Relaxed structures from a DFT study of the reaction Br* + H* → HBr(g) (recombinative desorption) at facing atoms of two dimer rows (Ge-Br and Sn-H) on otherwise clean Ge(001)-2×1

They can include metastable forms and reference structures, such as a clean host or a free molecule. Learned potentials proposed many of the starting structures, and made any amorphous part.

A slab (BrGe111H33Sn), relaxed in r2SCAN+rVV10 with the first 64 atoms held:
146
Lattice="16.001 0 0 0 16.001 0 0 0 25" pbc="T T F"
H 2 0.829 6
H 6 0.829 6
H 10.001 0.829 6
H 14.001 0.829 6
H 2 3.171 6
H 6 3.171 6
H 10.001 3.171 6
H 14.001 3.171 6
H 2 4.829 6
H 6 4.829 6
H 10.001 4.829 6
H 14.001 4.829 6
H 2 7.171 6
H 6 7.171 6
H 10.001 7.171 6
H 14.001 7.171 6
H 2 8.83 6
H 6 8.83 6
H 10.001 8.83 6
H 14.001 8.83 6
H 2 11.172 6
H 6 11.172 6
H 10.001 11.172 6
H 14.001 11.172 6
H 2 12.83 6
H 6 12.83 6
H 10.001 12.83 6
H 14.001 12.83 6
H 2 15.172 6
H 6 15.172 6
H 10.001 15.172 6
H 14.001 15.172 6
Ge 2 2 7
Ge 6 2 7
Ge 10.001 2 7
Ge 14.001 2 7
Ge 2 6 7
Ge 6 6 7
Ge 10.001 6 7
Ge 14.001 6 7
Ge 2 10.001 7
Ge 6 10.001 7
Ge 10.001 10.001 7
Ge 14.001 10.001 7
Ge 2 14.001 7
Ge 6 14.001 7
Ge 10.001 14.001 7
Ge 14.001 14.001 7
Ge 0 2 8.414
Ge 4 2 8.414
Ge 8.001 2 8.414
Ge 12.001 2 8.414
Ge 0 6 8.414
Ge 4 6 8.414
Ge 8.001 6 8.414
Ge 12.001 6 8.414
Ge 0 10.001 8.414
Ge 4 10.001 8.414
Ge 8.001 10.001 8.414
Ge 12.001 10.001 8.414
Ge 0 14.001 8.414
Ge 4 14.001 8.414
Ge 8.001 14.001 8.414
Ge 12.001 14.001 8.414
Ge 4.007 0 9.82
Ge 7.932 0 9.825
Ge 12.018 0 9.832
Ge 15.941 0 9.819
Ge 4.04 3.998 9.821
Ge 7.974 4.002 9.827
Ge 12.071 4 9.823
Ge 15.999 3.997 9.817
Ge 3.998 8 9.828
Ge 7.926 8.001 9.827
Ge 12.037 8 9.824
Ge 15.961 8.001 9.83
Ge 4.04 12.002 9.821
Ge 7.975 11.999 9.827
Ge 12.071 12 9.824
Ge 15.999 12.005 9.817
Ge 1.967 0 11.142
Ge 9.962 0 11.148
Ge 10.033 3.994 11.136
Ge 9.978 8 11.119
Ge 10.033 12.006 11.137
Ge 2.019 4.019 11.164
Ge 1.975 8.001 11.184
Ge 2.019 11.984 11.164
Ge 5.966 0 11.324
Ge 13.98 0 11.331
Ge 6.009 3.994 11.317
Ge 14.046 3.991 11.315
Ge 5.958 8 11.334
Ge 13.992 8.001 11.332
Ge 6.009 12.007 11.317
Ge 14.045 12.009 11.315
Ge 1.995 1.998 12.522
Ge 10.006 2.006 12.544
Ge 10.008 6.012 12.518
Ge 10.009 9.987 12.519
Ge 1.996 14.004 12.526
Ge 10.006 13.995 12.545
Ge 2.037 5.996 12.571
Ge 2.036 10.005 12.569
Ge 5.973 1.998 12.785
Ge 14.034 2.001 12.789
Ge 5.91 5.984 12.778
Ge 14.076 5.983 12.774
Ge 5.909 10.017 12.779
Ge 14.075 10.018 12.775
Ge 5.974 14.002 12.783
Ge 14.034 14 12.787
Ge 8.032 5.97 14.044
Ge 8.031 10.026 14.045
Ge 8.064 1.849 14.122
Ge 0.11 1.878 14.14
Ge 3.896 2.12 14.127
Ge 11.94 2.122 14.119
Ge 11.969 5.825 14.072
Ge 11.969 10.187 14.075
Ge 3.899 13.883 14.129
Ge 11.941 13.89 14.118
Ge 0.108 14.121 14.141
Ge 8.064 14.148 14.121
Ge 3.877 5.88 14.174
Ge 0.119 6.155 14.164
Ge 0.12 9.844 14.164
Ge 3.875 10.123 14.174
Ge 3.004 0 14.902
Ge 11.022 0.005 14.912
Ge 9.022 3.929 14.941
Ge 1.02 4.011 14.913
Ge 11.284 8.005 14.881
Ge 1.02 11.987 14.914
Ge 9.021 12.067 14.939
Ge 8.801 7.998 15.196
Sn 3.17 8.001 15.566
Ge 3.399 3.973 15.735
Ge 11.423 3.998 15.738
Ge 3.398 12.029 15.736
Ge 11.422 12.013 15.738
Ge 8.629 15.999 15.738
Ge 0.62 -0.001 15.751
Ge 0.421 7.999 15.853
H 3.976 8.004 17.094
Br 8.343 7.998 17.491

A slab (BrGe111H33Sn), relaxed in r2SCAN+rVV10 with the first 64 atoms held:
146
Lattice="16.001 0 0 0 16.001 0 0 0 25" pbc="T T F"
H 2 0.829 6
H 6 0.829 6
H 10.001 0.829 6
H 14.001 0.829 6
H 2 3.171 6
H 6 3.171 6
H 10.001 3.171 6
H 14.001 3.171 6
H 2 4.829 6
H 6 4.829 6
H 10.001 4.829 6
H 14.001 4.829 6
H 2 7.171 6
H 6 7.171 6
H 10.001 7.171 6
H 14.001 7.171 6
H 2 8.83 6
H 6 8.83 6
H 10.001 8.83 6
H 14.001 8.83 6
H 2 11.172 6
H 6 11.172 6
H 10.001 11.172 6
H 14.001 11.172 6
H 2 12.83 6
H 6 12.83 6
H 10.001 12.83 6
H 14.001 12.83 6
H 2 15.172 6
H 6 15.172 6
H 10.001 15.172 6
H 14.001 15.172 6
Ge 2 2 7
Ge 6 2 7
Ge 10.001 2 7
Ge 14.001 2 7
Ge 2 6 7
Ge 6 6 7
Ge 10.001 6 7
Ge 14.001 6 7
Ge 2 10.001 7
Ge 6 10.001 7
Ge 10.001 10.001 7
Ge 14.001 10.001 7
Ge 2 14.001 7
Ge 6 14.001 7
Ge 10.001 14.001 7
Ge 14.001 14.001 7
Ge 0 2 8.414
Ge 4 2 8.414
Ge 8.001 2 8.414
Ge 12.001 2 8.414
Ge 0 6 8.414
Ge 4 6 8.414
Ge 8.001 6 8.414
Ge 12.001 6 8.414
Ge 0 10.001 8.414
Ge 4 10.001 8.414
Ge 8.001 10.001 8.414
Ge 12.001 10.001 8.414
Ge 0 14.001 8.414
Ge 4 14.001 8.414
Ge 8.001 14.001 8.414
Ge 12.001 14.001 8.414
Ge 4.073 0 9.825
Ge 7.997 0 9.82
Ge 12.06 0 9.821
Ge 15.984 0 9.832
Ge 4.019 4.003 9.831
Ge 7.959 3.996 9.818
Ge 12.005 3.994 9.815
Ge 15.933 4.002 9.828
Ge 4.067 8 9.826
Ge 7.996 8.001 9.826
Ge 12.048 8 9.822
Ge 15.97 8.001 9.827
Ge 4.02 11.998 9.831
Ge 7.959 12.005 9.818
Ge 12.005 12.006 9.815
Ge 15.933 12 9.828
Ge 2.041 0.002 11.145
Ge 10.034 0.001 11.146
Ge 2.022 8.003 11.133
Ge 1.964 4.011 11.155
Ge 9.981 4.006 11.155
Ge 10.03 8.001 11.16
Ge 1.965 11.995 11.153
Ge 9.982 11.993 11.155
Ge 6.042 -0.001 11.326
Ge 14.022 -0.001 11.333
Ge 5.993 3.99 11.312
Ge 13.954 3.992 11.318
Ge 6.032 8 11.33
Ge 14.011 8 11.329
Ge 5.992 12.011 11.312
Ge 13.954 12.008 11.317
Ge 1.997 2.008 12.545
Ge 10.002 1.997 12.533
Ge 2.002 6.029 12.548
Ge 9.979 5.996 12.536
Ge 2.003 9.979 12.545
Ge 9.979 10.005 12.539
Ge 1.997 13.997 12.544
Ge 10.002 14.004 12.529
Ge 6.03 1.998 12.784
Ge 13.969 2 12.79
Ge 6.087 5.979 12.767
Ge 13.929 5.986 12.775
Ge 6.086 10.021 12.766
Ge 13.93 10.013 12.774
Ge 6.031 14.002 12.786
Ge 13.969 14 12.791
Ge 3.943 1.823 14.122
Ge 11.894 1.876 14.147
Ge 0.063 2.105 14.119
Ge 8.101 2.138 14.141
Ge 0.022 5.822 14.088
Ge 3.987 5.928 14.056
Ge 8.139 5.916 14.137
Ge 3.986 10.074 14.056
Ge 8.138 10.083 14.138
Ge 0.026 10.161 14.083
Ge 0.063 13.88 14.121
Ge 8.104 13.86 14.139
Ge 11.892 14.123 14.144
Ge 3.942 14.178 14.122
Ge 11.869 6.156 14.15
Ge 11.872 9.843 14.152
Ge 8.988 -0.001 14.919
Ge 2.988 3.893 14.921
Ge 10.98 4.013 14.907
Ge 0.665 7.992 14.947
Ge 10.98 11.986 14.906
Ge 2.987 12.108 14.922
Ge 0.983 15.993 14.921
Ge 8.812 7.999 15.273
Sn 3.288 8.001 15.497
Ge 3.378 0 15.75
Ge 0.591 3.981 15.732
Ge 8.603 4.023 15.741
Ge 0.59 12.004 15.732
Ge 8.603 11.977 15.741
Ge 11.376 -0.001 15.754
Ge 11.355 7.999 15.818
H 3.674 8.003 17.166
Br 7.634 7.997 17.339

A slab (Ge111H32Sn), relaxed in r2SCAN+rVV10 with the first 64 atoms held:
144
Lattice="16.001 0 0 0 16.001 0 0 0 25" pbc="T T F"
H 2 0.829 6
H 6 0.829 6
H 10.001 0.829 6
H 14.001 0.829 6
H 2 3.171 6
H 6 3.171 6
H 10.001 3.171 6
H 14.001 3.171 6
H 2 4.829 6
H 6 4.829 6
H 10.001 4.829 6
H 14.001 4.829 6
H 2 7.171 6
H 6 7.171 6
H 10.001 7.171 6
H 14.001 7.171 6
H 2 8.83 6
H 6 8.83 6
H 10.001 8.83 6
H 14.001 8.83 6
H 2 11.172 6
H 6 11.172 6
H 10.001 11.172 6
H 14.001 11.172 6
H 2 12.83 6
H 6 12.83 6
H 10.001 12.83 6
H 14.001 12.83 6
H 2 15.172 6
H 6 15.172 6
H 10.001 15.172 6
H 14.001 15.172 6
Ge 2 2 7
Ge 6 2 7
Ge 10.001 2 7
Ge 14.001 2 7
Ge 2 6 7
Ge 6 6 7
Ge 10.001 6 7
Ge 14.001 6 7
Ge 2 10.001 7
Ge 6 10.001 7
Ge 10.001 10.001 7
Ge 14.001 10.001 7
Ge 2 14.001 7
Ge 6 14.001 7
Ge 10.001 14.001 7
Ge 14.001 14.001 7
Ge 0 2 8.414
Ge 4 2 8.414
Ge 8.001 2 8.414
Ge 12.001 2 8.414
Ge 0 6 8.414
Ge 4 6 8.414
Ge 8.001 6 8.414
Ge 12.001 6 8.414
Ge 0 10.001 8.414
Ge 4 10.001 8.414
Ge 8.001 10.001 8.414
Ge 12.001 10.001 8.414
Ge 0 14.001 8.414
Ge 4 14.001 8.414
Ge 8.001 14.001 8.414
Ge 12.001 14.001 8.414
Ge 4.069 0 9.822
Ge 7.991 0 9.823
Ge 12.067 0 9.823
Ge 15.99 0 9.825
Ge 4.008 4.001 9.829
Ge 7.938 3.998 9.819
Ge 12.012 3.999 9.822
Ge 15.942 4.002 9.827
Ge 4.063 8 9.825
Ge 7.983 8.001 9.826
Ge 12.063 8 9.822
Ge 15.986 8.001 9.824
Ge 4.008 11.999 9.828
Ge 7.938 12.003 9.819
Ge 12.012 12.001 9.822
Ge 15.942 12 9.827
Ge 2.038 0.001 11.14
Ge 10.037 0 11.143
Ge 9.967 3.999 11.142
Ge 2.029 8.002 11.143
Ge 10.031 8.001 11.142
Ge 9.967 12.001 11.142
Ge 1.966 4.014 11.163
Ge 1.966 11.987 11.163
Ge 6.037 0 11.326
Ge 14.033 0 11.329
Ge 5.974 3.995 11.319
Ge 13.968 3.997 11.324
Ge 6.028 8 11.334
Ge 14.028 8 11.326
Ge 5.974 12.007 11.319
Ge 13.968 12.005 11.324
Ge 2.003 1.999 12.538
Ge 10.002 2 12.534
Ge 10 6 12.529
Ge 10.001 10.001 12.532
Ge 2.003 14.003 12.535
Ge 10.002 14.001 12.531
Ge 2.002 6.025 12.556
Ge 2.003 9.977 12.558
Ge 6.004 1.998 12.785
Ge 14.001 2 12.789
Ge 6.004 5.986 12.78
Ge 13.993 5.996 12.78
Ge 6.004 10.015 12.778
Ge 13.993 10.005 12.779
Ge 6.004 14.003 12.787
Ge 14.001 14.001 12.79
Ge 3.925 1.846 14.131
Ge 11.915 1.871 14.129
Ge 0.086 2.123 14.129
Ge 8.088 2.128 14.127
Ge 0.067 5.873 14.127
Ge 8.086 5.867 14.12
Ge 3.934 6.083 14.128
Ge 11.911 6.13 14.123
Ge 3.936 9.92 14.13
Ge 11.912 9.873 14.125
Ge 0.067 10.124 14.127
Ge 8.084 10.133 14.122
Ge 0.087 13.875 14.128
Ge 8.089 13.871 14.125
Ge 11.914 14.132 14.127
Ge 3.923 14.156 14.13
Ge 8.988 0 14.913
Ge 3.014 3.965 14.884
Ge 11.014 4.001 14.913
Ge 8.98 8 14.901
Ge 3.014 12.037 14.884
Ge 11.014 12.002 14.913
Ge 0.988 15.999 14.923
Ge 0.888 7.999 14.981
Ge 11.378 0.001 15.742
Ge 0.632 3.998 15.73
Ge 8.623 4 15.739
Ge 11.371 8.001 15.736
Ge 0.632 12 15.73
Ge 8.623 12 15.739
Ge 3.382 0 15.753
Sn 3.444 8.001 15.997

A slab (Ge111H32Sn), relaxed in r2SCAN+rVV10 with the first 64 atoms held:
144
Lattice="16.001 0 0 0 16.001 0 0 0 25" pbc="T T F"
H 2 0.829 6
H 6 0.829 6
H 10.001 0.829 6
H 14.001 0.829 6
H 2 3.171 6
H 6 3.171 6
H 10.001 3.171 6
H 14.001 3.171 6
H 2 4.829 6
H 6 4.829 6
H 10.001 4.829 6
H 14.001 4.829 6
H 2 7.171 6
H 6 7.171 6
H 10.001 7.171 6
H 14.001 7.171 6
H 2 8.83 6
H 6 8.83 6
H 10.001 8.83 6
H 14.001 8.83 6
H 2 11.172 6
H 6 11.172 6
H 10.001 11.172 6
H 14.001 11.172 6
H 2 12.83 6
H 6 12.83 6
H 10.001 12.83 6
H 14.001 12.83 6
H 2 15.172 6
H 6 15.172 6
H 10.001 15.172 6
H 14.001 15.172 6
Ge 2 2 7
Ge 6 2 7
Ge 10.001 2 7
Ge 14.001 2 7
Ge 2 6 7
Ge 6 6 7
Ge 10.001 6 7
Ge 14.001 6 7
Ge 2 10.001 7
Ge 6 10.001 7
Ge 10.001 10.001 7
Ge 14.001 10.001 7
Ge 2 14.001 7
Ge 6 14.001 7
Ge 10.001 14.001 7
Ge 14.001 14.001 7
Ge 0 2 8.414
Ge 4 2 8.414
Ge 8.001 2 8.414
Ge 12.001 2 8.414
Ge 0 6 8.414
Ge 4 6 8.414
Ge 8.001 6 8.414
Ge 12.001 6 8.414
Ge 0 10.001 8.414
Ge 4 10.001 8.414
Ge 8.001 10.001 8.414
Ge 12.001 10.001 8.414
Ge 0 14.001 8.414
Ge 4 14.001 8.414
Ge 8.001 14.001 8.414
Ge 12.001 14.001 8.414
Ge 4.012 0 9.824
Ge 7.937 0 9.821
Ge 12.013 -0.001 9.824
Ge 15.935 0 9.821
Ge 4.061 4.002 9.826
Ge 7.99 3.999 9.821
Ge 12.063 3.999 9.821
Ge 15.986 4.001 9.823
Ge 4.013 8 9.827
Ge 7.934 8.001 9.827
Ge 12.016 8 9.825
Ge 15.945 8.001 9.831
Ge 4.061 11.999 9.826
Ge 7.99 12.002 9.822
Ge 12.064 12.001 9.821
Ge 15.987 12.002 9.823
Ge 1.964 0.001 11.139
Ge 9.967 -0.002 11.143
Ge 2.026 4.007 11.148
Ge 10.034 4 11.143
Ge 9.969 7.999 11.142
Ge 2.026 11.999 11.148
Ge 10.035 12.001 11.143
Ge 1.976 8.002 11.162
Ge 5.972 0 11.324
Ge 13.969 0 11.328
Ge 6.035 3.996 11.323
Ge 14.028 3.997 11.323
Ge 5.965 8.001 11.338
Ge 13.973 8 11.331
Ge 6.035 12.004 11.323
Ge 14.029 12.003 11.323
Ge 1.997 2 12.527
Ge 10.001 1.999 12.531
Ge 10.005 5.999 12.534
Ge 10.005 9.999 12.53
Ge 1.997 14.005 12.53
Ge 10.002 14 12.534
Ge 2.013 5.998 12.557
Ge 2.013 10.007 12.554
Ge 6.003 1.997 12.786
Ge 14 2 12.787
Ge 6.01 5.989 12.789
Ge 14.005 5.992 12.782
Ge 6.01 10.012 12.79
Ge 14.005 10.008 12.784
Ge 6.003 14.004 12.785
Ge 14.001 14.001 12.786
Ge 0.086 1.87 14.123
Ge 8.089 1.87 14.126
Ge 3.913 2.107 14.114
Ge 11.915 2.13 14.124
Ge 3.938 5.778 14.126
Ge 11.921 5.87 14.125
Ge 0.075 6.128 14.141
Ge 8.093 6.128 14.128
Ge 0.076 9.868 14.141
Ge 8.095 9.873 14.126
Ge 11.919 10.133 14.123
Ge 3.935 10.22 14.124
Ge 3.916 13.891 14.118
Ge 11.917 13.872 14.126
Ge 0.085 14.126 14.124
Ge 8.087 14.131 14.128
Ge 11.017 0 14.913
Ge 0.993 3.994 14.914
Ge 8.991 3.999 14.913
Ge 11.023 8.001 14.91
Ge 0.993 12.001 14.914
Ge 8.992 12.003 14.912
Ge 3.006 15.999 14.898
Sn 2.978 7.998 15.125
Ge 8.626 0.001 15.74
Ge 3.383 3.941 15.743
Ge 11.382 4 15.739
Ge 8.631 8.001 15.74
Ge 11.383 12.001 15.739
Ge 3.383 12.055 15.743
Ge 0.62 15.999 15.737
Ge 0.348 7.998 15.824

A slab (BrGe111H35Sn), relaxed in r2SCAN+rVV10 with the first 64 atoms held:
148
Lattice="16.001 0 0 0 16.001 0 0 0 25" pbc="T T F"
H 2 0.829 6
H 6 0.829 6
H 10.001 0.829 6
H 14.001 0.829 6
H 2 3.171 6
H 6 3.171 6
H 10.001 3.171 6
H 14.001 3.171 6
H 2 4.829 6
H 6 4.829 6
H 10.001 4.829 6
H 14.001 4.829 6
H 2 7.171 6
H 6 7.171 6
H 10.001 7.171 6
H 14.001 7.171 6
H 2 8.83 6
H 6 8.83 6
H 10.001 8.83 6
H 14.001 8.83 6
H 2 11.172 6
H 6 11.172 6
H 10.001 11.172 6
H 14.001 11.172 6
H 2 12.83 6
H 6 12.83 6
H 10.001 12.83 6
H 14.001 12.83 6
H 2 15.172 6
H 6 15.172 6
H 10.001 15.172 6
H 14.001 15.172 6
Ge 2 2 7
Ge 6 2 7
Ge 10.001 2 7
Ge 14.001 2 7
Ge 2 6 7
Ge 6 6 7
Ge 10.001 6 7
Ge 14.001 6 7
Ge 2 10.001 7
Ge 6 10.001 7
Ge 10.001 10.001 7
Ge 14.001 10.001 7
Ge 2 14.001 7
Ge 6 14.001 7
Ge 10.001 14.001 7
Ge 14.001 14.001 7
Ge 0 2 8.414
Ge 4 2 8.414
Ge 8.001 2 8.414
Ge 12.001 2 8.414
Ge 0 6 8.414
Ge 4 6 8.414
Ge 8.001 6 8.414
Ge 12.001 6 8.414
Ge 0 10.001 8.414
Ge 4 10.001 8.414
Ge 8.001 10.001 8.414
Ge 12.001 10.001 8.414
Ge 0 14.001 8.414
Ge 4 14.001 8.414
Ge 8.001 14.001 8.414
Ge 12.001 14.001 8.414
Ge 4.067 0 9.824
Ge 7.992 0 9.827
Ge 12.063 0 9.825
Ge 15.989 0 9.829
Ge 4.012 3.997 9.823
Ge 7.948 3.997 9.82
Ge 12.018 3.996 9.819
Ge 15.949 3.998 9.824
Ge 4.048 8 9.825
Ge 7.977 8.001 9.825
Ge 12.051 8 9.824
Ge 15.981 8.001 9.825
Ge 4.012 12.003 9.823
Ge 7.948 12.005 9.82
Ge 12.019 12.004 9.818
Ge 15.949 12.004 9.824
Ge 9.98 3.999 11.142
Ge 10.019 8 11.146
Ge 9.981 11.999 11.141
Ge 2.039 0.001 11.15
Ge 10.037 -0.001 11.155
Ge 1.975 4.015 11.157
Ge 2.019 8.002 11.152
Ge 1.975 11.987 11.156
Ge 6.033 0 11.331
Ge 14.027 0 11.334
Ge 5.977 3.991 11.313
Ge 13.974 3.996 11.319
Ge 6.013 8.001 11.33
Ge 14.016 8.001 11.327
Ge 5.977 12.011 11.313
Ge 13.974 12.006 11.319
Ge 1.994 2.006 12.541
Ge 9.994 2.004 12.543
Ge 1.961 6.009 12.538
Ge 9.965 5.993 12.516
Ge 1.96 9.994 12.539
Ge 9.965 10.008 12.517
Ge 1.995 13.997 12.538
Ge 9.994 13.994 12.539
Ge 6 2.001 12.789
Ge 13.994 2.004 12.791
Ge 6.026 5.981 12.771
Ge 14.024 5.988 12.778
Ge 6.026 10.021 12.77
Ge 14.023 10.013 12.777
Ge 6.001 14.001 12.791
Ge 13.994 13.998 12.792
Ge 3.919 1.833 14.137
Ge 11.91 1.864 14.14
Ge 0.076 2.126 14.134
Ge 8.079 2.134 14.14
Ge 0.098 5.904 14.128
Ge 8.107 5.871 14.113
Ge 3.922 5.962 14.065
Ge 11.908 6.022 14.068
Ge 3.923 10.04 14.067
Ge 11.908 9.981 14.068
Ge 0.097 10.096 14.128
Ge 8.106 10.131 14.114
Ge 0.078 13.873 14.133
Ge 8.083 13.868 14.138
Ge 11.909 14.141 14.137
Ge 3.917 14.168 14.135
Ge 0.981 -0.001 14.92
Ge 8.981 0.002 14.919
Ge 2.954 3.91 14.921
Ge 10.949 3.955 14.946
Ge 10.95 12.048 14.946
Ge 2.953 12.092 14.922
Ge 8.669 8.001 15.218
Ge 0.514 8 15.338
Ge 11.174 8.002 15.324
Sn 3.172 8.001 15.549
Ge 11.372 0.001 15.75
Ge 0.573 4.01 15.738
Ge 0.572 11.991 15.738
Ge 3.374 0 15.757
Ge 8.567 4.013 15.762
Ge 8.566 11.99 15.763
H 15.898 8 16.749
H 11.704 8.002 16.766
H 3.855 8.002 17.124
Br 7.89 7.999 17.439

A slab (BrGe111H33Sn), relaxed in r2SCAN+rVV10 with the first 64 atoms held:
146
Lattice="16.001 0 0 0 16.001 0 0 0 25" pbc="T T F"
H 2 0.829 6
H 6 0.829 6
H 10.001 0.829 6
H 14.001 0.829 6
H 2 3.171 6
H 6 3.171 6
H 10.001 3.171 6
H 14.001 3.171 6
H 2 4.829 6
H 6 4.829 6
H 10.001 4.829 6
H 14.001 4.829 6
H 2 7.171 6
H 6 7.171 6
H 10.001 7.171 6
H 14.001 7.171 6
H 2 8.83 6
H 6 8.83 6
H 10.001 8.83 6
H 14.001 8.83 6
H 2 11.172 6
H 6 11.172 6
H 10.001 11.172 6
H 14.001 11.172 6
H 2 12.83 6
H 6 12.83 6
H 10.001 12.83 6
H 14.001 12.83 6
H 2 15.172 6
H 6 15.172 6
H 10.001 15.172 6
H 14.001 15.172 6
Ge 2 2 7
Ge 6 2 7
Ge 10.001 2 7
Ge 14.001 2 7
Ge 2 6 7
Ge 6 6 7
Ge 10.001 6 7
Ge 14.001 6 7
Ge 2 10.001 7
Ge 6 10.001 7
Ge 10.001 10.001 7
Ge 14.001 10.001 7
Ge 2 14.001 7
Ge 6 14.001 7
Ge 10.001 14.001 7
Ge 14.001 14.001 7
Ge 0 2 8.414
Ge 4 2 8.414
Ge 8.001 2 8.414
Ge 12.001 2 8.414
Ge 0 6 8.414
Ge 4 6 8.414
Ge 8.001 6 8.414
Ge 12.001 6 8.414
Ge 0 10.001 8.414
Ge 4 10.001 8.414
Ge 8.001 10.001 8.414
Ge 12.001 10.001 8.414
Ge 0 14.001 8.414
Ge 4 14.001 8.414
Ge 8.001 14.001 8.414
Ge 12.001 14.001 8.414
Ge 4.067 0 9.822
Ge 7.99 0 9.827
Ge 12.063 0 9.823
Ge 15.989 0 9.827
Ge 4.01 3.998 9.823
Ge 7.948 3.998 9.82
Ge 12.016 3.996 9.82
Ge 15.951 3.999 9.826
Ge 4.047 8 9.827
Ge 7.975 8.001 9.826
Ge 12.052 8 9.825
Ge 15.981 8.001 9.826
Ge 4.01 12.003 9.823
Ge 7.948 12.004 9.82
Ge 12.017 12.004 9.819
Ge 15.951 12.002 9.826
Ge 2.037 0.001 11.145
Ge 9.981 4 11.146
Ge 10.019 7.999 11.146
Ge 9.982 11.997 11.144
Ge 10.036 -0.001 11.151
Ge 1.974 4.015 11.163
Ge 2.017 8.002 11.158
Ge 1.974 11.987 11.163
Ge 6.032 0 11.33
Ge 14.027 0.001 11.33
Ge 5.974 3.988 11.31
Ge 13.974 3.993 11.316
Ge 6.012 8.001 11.333
Ge 14.017 8.001 11.328
Ge 5.975 12.014 11.31
Ge 13.974 12.009 11.316
Ge 1.995 2.002 12.538
Ge 9.995 2.001 12.541
Ge 9.954 6 12.525
Ge 9.954 9.999 12.525
Ge 1.995 14.001 12.535
Ge 9.995 13.996 12.536
Ge 1.969 6.015 12.552
Ge 1.97 9.988 12.553
Ge 5.998 1.999 12.789
Ge 13.994 2.001 12.788
Ge 6.021 5.975 12.769
Ge 14.025 5.988 12.776
Ge 6.021 10.026 12.768
Ge 14.023 10.015 12.775
Ge 5.999 14.002 12.79
Ge 13.994 14.001 12.789
Ge 3.917 1.83 14.135
Ge 11.911 1.863 14.136
Ge 0.077 2.123 14.129
Ge 8.079 2.134 14.136
Ge 0.088 5.902 14.135
Ge 8.093 5.866 14.116
Ge 3.931 5.962 14.081
Ge 11.918 6.035 14.073
Ge 3.932 10.039 14.083
Ge 11.917 9.971 14.072
Ge 0.086 10.098 14.135
Ge 8.092 10.137 14.115
Ge 0.078 13.878 14.127
Ge 8.082 13.869 14.133
Ge 11.909 14.143 14.134
Ge 3.915 14.17 14.133
Ge 0.98 0 14.922
Ge 8.981 0.002 14.914
Ge 2.952 3.908 14.915
Ge 10.959 3.961 14.932
Ge 10.957 12.046 14.931
Ge 2.952 12.092 14.917
Ge 8.641 8.001 15.213
Ge 0.485 8 15.371
Ge 11.175 8.003 15.361
Sn 3.159 8 15.558
Ge 11.37 0.002 15.746
Ge 0.574 4.002 15.731
Ge 0.572 11.999 15.732
Ge 3.373 -0.001 15.76
Ge 8.575 4.01 15.759
Ge 8.574 11.994 15.759
H 3.865 8 17.124
Br 7.808 7.999 17.414
